Computed values

r²SCAN gives AlBN<sub>2</sub> (space group P-4m2) (-0.75% biaxial strain parallel to (110)) a strain energy of 1.522 meV per atom and an average in-plane stress (tensile positive) of -3.768 GPa.
GGA-PBEsol gives Rb<sub>2</sub>H<sub>2</sub>S (space group C2/c) a calculated bandgap of 3.19 eV.